[LAK with a full core hole on r2SCAN geometries] InGaZnO₄ in the amorphous state, O atom (neighbours Zn at 1.93 Å (which has 5 O), Zn at 1.96 Å (4 O), Zn at 2.13 Å (4 O), In at 2.36 Å (6 O)), defect-free, quenched sample 8, 1 eV broadening, energy scale calibrated to ZnO's measured peak (remark: not checked against measurements; a learned potential made the glass): X-ray absorption cross-section σ at O K-edge peak 1 of 3 = 1.17 Mb, σ_abs at O K-edge peak 2 of 3 = 0.63 Mb, photoabsorption cross-section σ at the 3rd of 3 O K-edge peaks = 0.51 Mb